{"formula": "the gas-phase reaction Hf(OEt)4 → Hf(OH)(OEt)3 + C2H4", "xc": "CCSD(T)//PBE0-D3(BJ)", "remark": "not checked against measurements", "ΔH^‡(298 K), single step [kJ mol⁻¹]": 279.3}